Calculated properties

1. InGaZnO4 in the amorphous phase, O atom (bonded to 2 In and 2 Zn; 3.71 Å from the defect) at an O vacancy with one H 2.7 Å away (charge -1; as H on metal; the missing O was bonded to 1 In and 2 Zn; the metals nearest to the vacant site are Zn at 1.2 Å, Zn at 1.8 Å, In at 2.3 Å, Ga at 2.9 Å and Ga at 2.9 Å): r²SCAN (remark: such values missed their lab check; a learned potential made the glass; metals trap two of the electrons, and in HSE06 such forms are almost never as stable as charge +1) quadrupole coupling C_Q of ¹⁷O -3.11 MHz, field-gradient asymmetry η 0.71
2. α-cristobalite SiO2(101) slab bearing 4.9 single silanols (≡Si-OH) per square nanometer of surface, band of the O-H stretch of OH bonded to Zr (the highest in wavenumber of 3 such; one mode per cell) at the reacting site before the step Zr-O-H* + HfCl4 → Zr-O-HfCl3* + HCl (earlier: ZrCl4 binds at O-H and loses Cl as HCl, then H2O replaces the grafted group's Cl with OH, releasing HCl (three times)), 1.6 nm² cell: GGA-PBEsol (remark: not checked against measurements; rough, from few k-points) infrared intensity (per cell, summed over both in-plane directions) 77 km/mol
3. gaseous CF3Cl, name: chlorotrifluoromethane: G0W0@ωB97X-D3(BJ)//ωB97X-D3(BJ) (remark: not checked against measurements) binding energy of occupied level 6 (counted from the highest, with levels of like energy grouped) 20.2 eV, binding energy of occupied level 7 (counted from the highest, with levels of like energy grouped) 21.3 eV, binding energy of occupied level 8 (counted from the highest, with levels of like energy grouped) 23.9 eV, binding energy of occupied level 9 (counted from the highest, with levels of like energy grouped) 27.4 eV, binding energy of occupied level 10 (counted from the highest, with levels of like energy grouped) 39.2 eV
4. (0001) surface of AlN with three fluorine atoms for every four outermost aluminum atoms, surface Al atom (bonded to 3 N, and to Cl of the adsorbate; 1.7 Å below the adsorbate-free surface's top heavy atom; one of 2 alike) beside intact adsorbed AlCl3, coverage 1.00 per nm²: HSE06 ΔSCF on r2SCAN+rVV10 geometries (remark: its lab check passed, but had no case like this; the slab has an unscreened polarization field; partly dissociated, with a bond stretched by over 18%; the slab's own field lowers the top's lines by roughly 0.55 eV against the substrate's; its calibration, in a metal, may not carry over; at best metastable, as a reacted form is lower; a bond of the surface opens) core-level Al 2p3/2 binding energy (from the vacuum level of the adsorbate-free surface, calibrated to one measured line) 80.23 eV
5. CoSi2 (Fm-3m), Ar migration by the interstitial mechanism, at rest Ar takes a site of Co and pushes that atom out, under 1 bar of Ar, as if the solution stayed dilute and no compound formed: RPBE + harmonic transition-state theory on rescaled r2SCAN geometries and vibrations (remark: not checked against measurements; the small cell strains the saddle, raising its energy; one saddle of the network is mostly a move of host atoms, with an assumed prefactor; an unconverged hop may be higher; a lower path may have been missed) log10 of the permeability in atoms/(m s) (100 °C) -122.5, log10 of the permeability in atoms/(m s) (400 °C) -60.8, log10 of the permeability in atoms/(m s) (800 °C) -32.1
6. β-phase Si3N4(10-10) with mixed surface termination, 4.5 NH2 plus 4.5 NH per nm², 1.32 nm² cell: HSE06//r2SCAN+rVV10 highest occupied level of the slab's upper half (relative to vacuum) -5.43 eV, lowest unoccupied level of the slab's upper half (relative to vacuum) -0.76 eV
7. amorphous In-Ga oxide (In:Ga = 2:1), O atom (neighbours Ga at 2.00 Å (which has 5 O), In at 2.08 Å (6 O), Ga at 2.14 Å (6 O), In at 2.19 Å (6 O)), defect-free, quenched sample 2, 1 eV broadening, energy scale calibrated to ZnO's measured peak: LAK with a full core hole on r2SCAN geometries (remark: not checked against measurements; a learned potential made the glass) peak cross-section of the O K-edge absorption (1st of 2 peaks) 1.09 Mb, peak cross-section of the O K-edge absorption (2nd of 2 peaks) 0.62 Mb
8. gaseous Mo(CO)5(NMe3), name: pentacarbonyl(trimethylamine)molybdenum: ωB97X-D3(BJ) largest C-Mo-N angle 178 degrees
9. amorphous In-Ga-Zn oxide (In:Ga:Zn = 5:1:3), Zn atom (bonded to 6 O; to 5 O without the defect; 2.92 Å from the defect) at interstitial H (charge -1; as a hydroxyl; nearest metals Ga at 2.3 Å, Zn at 2.4 Å, In at 2.7 Å, Zn at 2.8 Å and In at 2.9 Å): r²SCAN (remark: not checked against measurements; a learned potential made the glass; it may ionize in a larger cell; metals trap two of the electrons, and in HSE06 such forms are almost never as stable as charge +1; includes a lasting rearrangement of the glass; without the cell's charged background, about 0.2 eV higher per unit of positive charge; with the core hole its sign may differ) initial-state Zn 1s binding-energy shift (relative to its element's mean in the defect-free film) -0.95 eV, initial-state Zn 1s binding-energy shift (relative to the same atom without the defect) -0.62 eV
10. CH3(ads) on CO-precovered Ru(0001) with a CO areal density of 9.8 × 10^14 cm⁻², 1.02 nm² cell: rev-vdW-DF2 (remark: this method missed its lab check on clean surfaces) adsorption energy (negative if bound) -2.10 eV, change in adsorption energy from the clean surface (positive if weaker) 0.39 eV
11. Ru(cyclo[CCHCHCHCHCH])(chd) adsorbed on Al/Ru-terminated RuAl(110), chd: 1,3-cyclohexadiene: optB88-vdW//rev-vdW-DF2 (remark: the same calculation in rev-vdW-DF2 missed its lab check; an adsorbate's ring lies on the surface, and has nearly left its metal) formation energy (against Ru(s), CH4(g) and H2(g)) 10.90 eV
12. gas-phase abstraction Si(CH3)3(N(CH3)2) + Cl → Si(CH2)(CH3)2(N(CH3)2) + HCl: ωB97X-D3(BJ) C-H distance (reacting bond in the first reactant) 1.10 Å, C-H Mayer bond order (reacting bond in the first reactant) 0.92, Hirshfeld charge on the C at the reaction site in the first reactant -0.24 e
13. ordered ZnSe0.25S0.75 (P-43m), As_Zn center, an ordered alloy: HSE emission width at 300 K (hole capture at charge 0) 0.48 eV
14. free-standing (100) slab of polar orthorhombic (Pca21) ZrO2 with 6 cation layers, polar axis c, 1×2 cell, bare, doped with 1 Zn for Zr and 1 O vacancy per 51 Å² cell, dopants in the outermost cation layer: r2SCAN+rVV10 (remark: not checked against measurements) solution energy (taking up wurtzite ZnO and giving off monoclinic ZrO2) 0.068 eV per Zn, change on doping in the vacuum-level step (face near the dopants minus far face) 0.06 eV
15. O interstitial at the SiO2/Si0.5Ge0.5(001) interface (Si0.5Ge0.5 strained to Si), 8.6 Å into the Si0.5Ge0.5 from interface 1, bonded to 2 Si at charge 0: r²SCAN (remark: one site in one model; shallow levels aren't counted) stable charge across the gap of Si0.5Ge0.5 0.00 e
16. Ni2Al3 (P-3m1), N migration by the interstitial mechanism, in the fastest direction, within the (001) plane, under 1 bar of N2, as if the solution stayed dilute and no compound formed: r2SCAN + harmonic transition-state theory (remark: not checked against measurements; the lowest interstitial has a host atom off its site, which may take a high barrier to reach; in the undisturbed crystal it would dissolve less, bind to vacancies more strongly and perhaps move faster; the barrier within one plane is at rougher settings; one hop wasn't confirmed by a DFT saddle, so a barrier may be higher; reaching this path from the most stable site may cost more) log10 of the permeability in atoms/(m s) (100 °C) -1.1, log10 of the permeability in atoms/(m s) (400 °C) 7.1, log10 of the permeability in atoms/(m s) (800 °C) 11.0